First-principles data

an O dangling bond (backed by one Ge) near the interface of GeO2 on Ge(110), 1.6 Å into the amorphous GeO2 from interface 1, Fermi level at the VBM of Ge, against H2 molecules by HISS (remark: one site in one model; the defect moves or rebonds away from this site; a nearby site is lower; a lower state of another sort isn't counted; not checked against measurements) → defect formation energy with the hydrogen-passivated site as the starting structure, charge +1 2.41 eV
dangling-bond center As2O≡In• near the interface between Al2O3 and an In-terminated InAs(001) substrate, 0.5 Å into the InAs from interface 2, the lower cation-terminated (001) face of InAs against Al2O3, Fermi level at the VBM of InAs, against H2 molecules by HISS (remark: one site in one model; not checked against measurements) → defect formation energy with the hydrogen-passivated site as the starting structure, charge 0 0.37 eV
an O dangling bond (backed by one Si) near the interface of SiO2 on Si(111), 4.2 Å into the amorphous SiO2 from interface 1, Fermi level at the VBM of Si, against H2 molecules by HSE06 (remark: one site in one model; the defect moves or rebonds away from this site; its rebonding leaves an atom further out short of a bond; not checked against measurements) → defect formation energy with the hydrogen-passivated site as the starting structure, charge 0 0.47 eV